Simulation summary

monoclinic HgCu2SiSeSTe2 [Cm] | AM05 | energy of mixing from Cu2HgSiS2Te2 and Cu2HgSiSe2Te2 in the Fmm2 structure: -2.861 meV/atom